DFT results

BaSrLa2Au4Sn4 [C2/m]
functional: WC
remark: doubtful: the cell and its end members may not have kept one structure
BaLaAu₂Sn₂–SrLaAu₂Sn₂ mixing energy (P3̄m1 endmembers as reference): 4.319 meV per atom